DFT results

We ran r²SCAN on ordered Cd0.5Zn0.5Se (space group P3m1, no. 156) (at 4 GPa) and found that its volume is 24.2 Å³ per atom.
When ordered Mg0.5Cd0.5Se0.25Te0.75 (space group Cm, no. 8) (-0.8% uniaxial strain parallel to [001]) is calculated with GGA-PBEsol, the volume is 31.8 Å³ per atom.